Formula & Theory & Shortest film–substrate distance [angstrom] & Interface dipole [eV] \\
\hline
film of SrPd5(10-10) on BaMoO4(101), coincidence cell 2 & r2SCAN+rVV10 & 2.20 & 1.32 \\
Pa-3 CuS2(100) on Pm-3m BaZrO3(100) & r2SCAN+rVV10 & 2.83 & 0.0815 \\